Simulation summary

formula; symmetry; functional; remark; static dielectric constant ε_0
Ca1 H1 P1 Zn1; No. 166; PBEsol; -; 14.7
Li4 O5 U1; No. 87; r²SCAN; -; 16.2
Sr2SH2; P-3m1; SG4; -; 9.5
Cd1 Se2 Te2 Zn3; No. 25; PBEsol; doubtful; 11.9